DFT-HSE06 gives MgTiNi₂ (Fm3̄m, No. 225) an elastic constant C44 of 64.17 GPa, a Poisson's ratio (Hill average) of 0.348, a longitudinal speed of sound in a polycrystal of 5.821 km/s, a transverse speed of sound in a polycrystal of 2.808 km/s and an elastic Debye temperature of 396.7 K. PET-MAD-S 1.6 (machine-learned potential) gives K2CdSnS4 (I-42m) an elastic constant C44 of 11.39 GPa, a Poisson's ratio (Hill average) of 0.262, a longitudinal speed of sound in a polycrystal of 3.656 km/s, a transverse speed of sound in a polycrystal of 2.076 km/s and an elastic Debye temperature of 233.2 K. DFT-PBEsol predicts that In3Al2AsSb4 (R3m) has an elastic constant C44 of 21.36 GPa, a Poisson's ratio (Hill average) of 0.288, a Vickers hardness (empirical estimate) of 3.632 GPa, a longitudinal speed of sound in a polycrystal of 3.969 km/s, a transverse speed of sound in a polycrystal of 2.164 km/s and an elastic Debye temperature of 228.6 K. PET-OMAD-S (machine-learned potential) gives Nb₃CN₂ (P6̄2m, No. 189) an elastic constant C44 of 159.7 GPa, a Poisson's ratio (Hill average) of 0.247, a longitudinal speed of sound in a polycrystal of 8.012 km/s, a transverse speed of sound in a polycrystal of 4.645 km/s and an elastic Debye temperature of 693.2 K. PET-OMAD-S+D3(BJ) (machine-learned potential) gives Al₃PAs₂ (P6₃mc, No. 186) an elastic constant C44 of 30.59 GPa, a Poisson's ratio (Hill average) of 0.293, a Vickers hardness (empirical estimate) of 5.627 GPa, a longitudinal speed of sound in a polycrystal of 6.137 km/s, a transverse speed of sound in a polycrystal of 3.321 km/s and an elastic Debye temperature of 397.2 K. PET-OMat-S (machine-learned potential) gives Fe₈Co₂AlSn (I4/mmm, No. 139) an elastic constant C44 of 102.3 GPa, a Poisson's ratio (Hill average) of 0.238, a longitudinal speed of sound in a polycrystal of 5.132 km/s, a transverse speed of sound in a polycrystal of 3.010 km/s and an elastic Debye temperature of 431.6 K. DFT-PBEsol gives NaSr₂NSe (P4/mmm, No. 123) an elastic constant C44 of 25.67 GPa, a Poisson's ratio (Hill average) of 0.207, a longitudinal speed of sound in a polycrystal of 4.773 km/s, a transverse speed of sound in a polycrystal of 2.901 km/s and an elastic Debye temperature of 332.7 K. PET-OMAD-S (machine-learned potential) predicts that Ga3Al2AsSb4 (R3m) has an elastic constant C44 of 25.24 GPa, a Poisson's ratio (Hill average) of 0.268, a Vickers hardness (empirical estimate) of 4.287 GPa, a longitudinal speed of sound in a polycrystal of 4.247 km/s, a transverse speed of sound in a polycrystal of 2.392 km/s and an elastic Debye temperature of 262.1 K. SevenNet-l3i5 (machine-learned potential) gives Mg₂CdZnTe₄ (R3m, No. 160) an elastic constant C44 of 11.39 GPa, a Poisson's ratio (Hill average) of 0.333, a longitudinal speed of sound in a polycrystal of 3.403 km/s, a transverse speed of sound in a polycrystal of 1.704 km/s and an elastic Debye temperature of 176.1 K. SevenNet-0 (machine-learned potential) gives Mn2Fe2Ni (I4mm) an elastic constant C44 of 157.9 GPa, a Poisson's ratio (Hill average) of 0.337, a longitudinal speed of sound in a polycrystal of 7.132 km/s, a transverse speed of sound in a polycrystal of 3.538 km/s and an elastic Debye temperature of 532.7 K. DFT (LDA) predicts that Ag2HgGeS4 (I-42m) has an elastic constant C44 of 24.46 GPa, a highest zone-centre vibration of the computed cell of 367.9 cm⁻¹, a Poisson's ratio (Hill average) of 0.384, a longitudinal speed of sound in a polycrystal of 4.044 km/s, a transverse speed of sound in a polycrystal of 1.755 km/s and an elastic Debye temperature of 211.3 K. PET-OMat-S (machine-learned potential) predicts that AgCuTlInTe4 (I-4) has an elastic constant C44 of 21.34 GPa, a Poisson's ratio (Hill average) of 0.324, a longitudinal speed of sound in a polycrystal of 3.020 km/s, a transverse speed of sound in a polycrystal of 1.542 km/s and an elastic Debye temperature of 159.3 K.